Compound, System, Functional, Remark, Result
amorphous TiO2 with 4.1 OH per nm², "TiCl4 adsorbed on a full inhibitor layer of bis(dimethylamino)dimethylsilane (bound by SiMe2(NMe2)2 + H* → SiC4H12N* + C2H7N; 2.0 per nm²), less one molecule per cell,, 1.46 nm² cell", transition-state theory on r2SCAN+rVV10, not checked against measurements; one patch of a glass that a learned potential made; with estimated vibrations, Arrhenius activation energy of molecular desorption (250 °C) 1.04 eV; log10 of the prefactor of molecular desorption in s⁻¹ (250 °C) 17.1; log10 of the rate constant of molecular desorption in s⁻¹ (150 °C) 4.7; log10 of the rate constant of molecular desorption in s⁻¹ (250 °C) 7.0; log10 of the rate constant of molecular desorption in s⁻¹ (350 °C) 8.6
the gas-phase reaction InH2(SMe) → InH2 + SMe, -, PBE0-D3(BJ), -, In-S distance to the leaving ligand in the reactant 2.377 Å; total Wiberg-Mayer bond order to the leaving ligand 1.11; relaxed force constant of the bond that breaks 186 N/m; Bader charge on the leaving ligand in the reactant -0.46 e; electronic dissociation energy to unrelaxed fragments 317 kJ/mol
elementary step TiI4* + H* → TiI3* + HI* on N/Ti-terminated TiN(100), -, optB88-vdW//rev-vdW-DF2, "this method puts whole depositions too far uphill; an adsorbed state has a lower form, perhaps behind a barrier", reaction energy (each species adsorbed separately) 0.01 eV
gas-phase dissociative ionization e⁻ + SiI(NMe2) → Si(NMe2)⁺ + I + 2 e⁻, -, CCSD(T)//ωB97X-D3(BJ), not checked against measurements, thermochemical threshold energy at 0 K 9.35 eV